Calculated properties

[r²SCAN+rVV10] dried amorphous SiO2, with strained, exposed Si and 1.4 free OH per nm², full inhibitor layer of aniline (bound by aniline → C6H6N* + H*, opening a bond of the surface), 1.45 nm² cell, 1.4 molecules per nm² (remark: one more molecule would fit; one patch of a glass that a learned potential made; sensitive to the site; the slab has a lower form): slab E_HOMO (vacuum level = 0) = -5.55 eV, E_LUMO of the slab relative to E_vac = -1.51 eV
[r²SCAN+rVV10] otherwise Cl-covered Si(001)-2×1, reaction Br* + H* → HBr(g) (recombinative desorption) at the two atoms of one dimer (Si-Br and Si-H), 2.36 nm² cell (remark: its k-points omit Γ, so the gap may be too wide): E_HOMO (slab, vs. vacuum, before reaction) = -6.32 eV, energy of the slab's lowest unoccupied state relative to the vacuum level before reaction = -4.47 eV, position of the slab's highest filled level on the vacuum scale following the reaction and release of any volatile product = -6.06 eV, slab LUMO energy relative to vacuum after the reaction step (any gaseous product removed) = -4.90 eV